First-principles data

We ran PET-MAD-S 1.6 (machine-learned potential) on monoclinic W3MoSi8 (P2/m, #10) and found that its formation energy per atom is -0.35 eV per atom.
We ran SevenNet-0 (machine-learned potential) on TiSiO4 (F-43m) and found that its formation energy per atom is -2.96 eV per atom.